| Formula | Case | Functional | Remark | Result |
|---|---|---|---|---|
| P6₃/mmc tungsten diselenide (0001)/Fd3̄m carbon(111) heterointerface | - | r²SCAN+rVV10 with HSE06 band edges | - | valence offset (film less substrate) 1.39 eV; conduction offset (film less substrate) -2.50 eV |
| Pm3̄m TiRe(110) contact on P3̄m1 SrMg₂N₂(0001) | - | r²SCAN+rVV10 with HSE06 band edges | this method failed a lab check: a barrier's change between two metals on one substrate | electron barrier 0.97 eV; hole barrier 1.98 eV |
| 1L-PtSe₂ on a niobium carbide (100) electrode | - | r²SCAN+rVV10 | - | unrelaxed work of separation 1.007 J/m²; spacing 2.771 Å; work function of the contact 3.700 eV; change of vacuum level on adding the sheet 0.936 eV |
| WS2 on GaSe | - | HSE06 with r²SCAN's spin-orbit shift | - | calculated lower sheet's gap 2.983 eV; calculated upper sheet's gap 2.044 eV |
| Fm3̄m nickel(110)/F4̄3m gallium antimonide (110) | - | r²SCAN+rVV10 | this method failed a lab check: work of separation | work of separation 2.95 J/m² |
| As_P at the Au(001)/InP(001) interface | 1.43×10¹⁴ per cm² | r2SCAN meta-GGA | an idealized interface; this method failed its lab check on Si and Ge | segregation energy (from the interior of InP) -0.05 eV; shift of the electron barrier (doped less clean) 0.00 eV |
| Fm3̄m strontium fluoride (111)/Fm3̄m calcium selenide (100) heterointerface | - | r²SCAN+rVV10 with HSE06 band edges | - | valence offset (film less substrate) -5.17 eV; conduction offset (film less substrate) 1.05 eV |
| crystalline V on amorphous ZrO2 | - | r2SCAN meta-GGA | a learned potential made the glass; this method failed its lab check | effective work function 3.635 eV |
| LaPt on amorphous HfO2 | - | r²SCAN with HSE06 band edges | a learned potential made the glass; doubtful | hole barrier 4.499 eV |
| Fm3̄m indium monotelluride (100) contact on Aea2 Si₂CN₄(100) | - | r²SCAN+rVV10 with HSE06 band edges | this method failed a lab check: a barrier's change between two metals on one substrate | electron barrier 3.40 eV; hole barrier 2.37 eV |
| NbIr/c-BN(110) metal-semiconductor junction | - | r2SCAN meta-GGA | - | interface energy 3.74 J/m² |
| Pnma platinum silicide (100) contact on Pmc2₁ ScAlN₂(100) [wurtzite (11-20)] | - | r²SCAN+rVV10 with HSE06 band edges | this method failed a lab check: a barrier's change between two metals on one substrate | electron barrier 2.20 eV; hole barrier 2.01 eV |
| In(101) on ZrO2(101) (tetragonal zirconia structure) | - | r²SCAN+rVV10 | - | spacing 2.44 Å |
| F4̄3m zinc telluride (110)/P4̄m2 CdZnTe₂(100) [zincblende (110)] heterointerface, fit 4 | - | r²SCAN+rVV10 with HSE06 band edges | this method missed its lab check | valence offset (film less substrate) -0.28 eV; conduction offset (film less substrate) 0.22 eV |
| gallium nitride with an a-Si₀.₈Ga₀.₂O₁.₉ overlayer | - | r2SCAN meta-GGA | a learned potential made the glass | insulator density 2.540 g/cm³; insulator's optical permittivity 2.227 |
| P4̄m2 InGaP₂(100) [zincblende (110)]/I4̄2d zinc tin arsenide (110) heterointerface | - | HSE06 hybrid DFT | not checked against measurements | valence offset (film less substrate) -0.50 eV; conduction offset (film less substrate) 0.64 eV |